{"formula": "AlMe3 adsorbed on bare monoclinic HfO2(001)", "case": "coverage 0.95 per nm², reacted: split into AlC2H6 (on Hf and O) and CH3 (on Hf), 1 Al-C bond opened", "xc": "r2SCAN+rVV10", "remark": "not checked against measurements; counts from the monomer, though the vapour can be largely dimers; the surface is metastable, as it has a lower form; other products may be lower", "reactive adsorption energy from the gas (negative if exothermic) [eV]": -3.77}
{"formula": "ClF₃ on clean monoclinic ZrO₂(-111)", "case": "coverage 0.75 per nm², reacted: split into FCl (on O and Zr) and 2 × F (on Zr), 2 Cl-F bonds opened", "xc": "ωB97M-V//r2SCAN+rVV10", "remark": "not checked against measurements; other products may be lower", "reactive adsorption energy from the gas (negative if exothermic) [eV]": -4.37}
{"formula": "Hf(OiPr)4 adsorbed on α-cristobalite SiO2(101) with 4.9 single silanols per nm²", "case": "coverage 0.61 per nm², reacted: HfC12H29O4 (with H from the surface, on O)", "xc": "HSE06-D3//r2SCAN+rVV10", "remark": "the same calculation in r2SCAN+rVV10 missed its lab check; counts from the monomer, though the vapour can be largely dimers; other products may be lower", "reactive adsorption energy from the gas (negative if exothermic) [eV]": -2.23}
{"formula": "ZnEt2 adsorbed on bare bixbyite In2O3(111)", "case": "coverage 0.56 per nm², reacted: split into ZnC2H5 (on O) and C2H5 (on O), 1 Zn-C bond opened", "xc": "rev-vdW-DF2//r2SCAN+rVV10", "remark": "not checked against measurements; electrons probably enter the slab's conduction band, so it's sensitive to the cell and method; other products may be lower", "reactive adsorption energy from the gas (negative if exothermic) [eV]": -2.76}
{"formula": "NF₃ on bare C-type (bixbyite) Y₂O₃(111)", "case": "coverage 0.52 per nm², reacted: split into NOF (with O from the surface, on Y) and 2 × F (on Y), 2 F-N bonds opened", "xc": "r2SCAN+rVV10", "remark": "not checked against measurements; other products may be lower", "reactive adsorption energy from the gas (negative if exothermic) [eV]": -6.41}
{"formula": "ClF3 adsorbed on amorphous Si3N4 with 4.3 NH2 and 4.3 NH per nm²", "case": "coverage 0.86 per nm², reacted: split into FCl (unbound) and 2 × F (on Si), 2 Cl-F bonds opened", "xc": "HSE06-D3//r2SCAN+rVV10", "remark": "not checked against measurements; one small patch, and a learned potential made the glass; the surface is metastable, as it has a lower form; other products may be lower", "reactive adsorption energy from the gas (negative if exothermic) [eV]": -3.78}
{"formula": "Si₂H₆ on bare, buckled-dimer Si₀.₅Ge₀.₅(100) with p(2×2) periodicity", "case": "coverage 0.82 per nm², reacted: split into SiH3 (on Si) and SiH3 (on Ge), 1 Si-Si bond opened", "xc": "HSE06-D3//r2SCAN+rVV10", "remark": "the same calculation in r2SCAN+rVV10 missed its lab check; one random arrangement of the alloy; other products may be lower", "reactive adsorption energy from the gas (negative if exothermic) [eV]": -2.39}
{"formula": "CF₂ adsorbed on the clean Mo(110) surface", "case": "coverage 0.89 per nm², reacted: split into CF (on Mo) and F (on Mo), 1 C-F bond opened", "xc": "rev-vdW-DF2", "remark": "the same calculation in r2SCAN+rVV10 missed its lab check; other products may be lower", "reactive adsorption energy from the gas (negative if exothermic) [eV]": -4.87}
{"formula": "SiH₃Cl adsorbed on a bare RuAl(110) slab", "case": "coverage 1.00 per nm², reacted: split into SiH (on Ru), 2 × H (on Ru) and Cl (on Al and Ru), 2 Si-H and 1 Si-Cl bonds opened", "xc": "r2SCAN+rVV10", "remark": "this method missed its lab check; other products may be lower", "reactive adsorption energy from the gas (negative if exothermic) [eV]": -4.24}
{"formula": "HfCp2Me2 adsorbed on Si(100)-(2×1), with one Cl on each dimer atom", "case": "coverage 0.85 per nm², reacted: split into HfC11H13Cl (with Cl from the surface, unbound) and CH3 (on Si), 1 Hf-C bond opened", "xc": "HSE06-D3//r2SCAN+rVV10", "remark": "not checked against measurements; other products may be lower", "reactive adsorption energy from the gas (negative if exothermic) [eV]": -2.01}
{"formula": "HCOOH adsorbed on a bare AlN(10-10) slab", "case": "coverage 1.08 per nm², reacted: split into CHO2 (on Al) and H (on N), 1 O-H bond opened", "xc": "RPBE-D3//r2SCAN+rVV10", "remark": "not checked against measurements; other products may be lower", "reactive adsorption energy from the gas (negative if exothermic) [eV]": -3.84}
{"formula": "MeSO3H adsorbed on TiN(111), with a full layer of O in the places of the next N, and H on one O in three", "case": "coverage 1.08 per nm², reacted: split into CH3SO3 (unbound) and H (on O), 1 O-H bond opened", "xc": "r2SCAN+rVV10", "remark": "not checked against measurements; an idealized termination; other products may be lower", "reactive adsorption energy from the gas (negative if exothermic) [eV]": -1.20}